Computed values

r2SCAN-L run on beta-Si3N4 (space group P63/m), Nb substituting for Si, 8.33% Nb (remark: doubtful: differences from other cells or methods may come from unequal k-meshes, smearings or other settings) finished: largest spin moment on one atom = 0.690 μB
TASK run on LaMnSbO6 (space group P312, #149) finished: largest spin moment on one atom = 3.071 μB
HSE06+D3(BJ) run on SrH2S2 (space group P-3m1), neutral Sr vacancy, 45-atom cell (remark: doubtful: the result may have an error that comes from the set-up or the analysis) finished: largest spin moment on one atom = 0.088 μB
PBEsol+SOC run on Cs2NaCeCl6 (space group Fm-3m, #225) (remark: doubtful: the moment doesn't fit the electron count, so bands are partly filled on this k-mesh) finished: largest spin moment on one atom = 0.932 μB, largest orbital moment on one atom, in size = 0.674 μB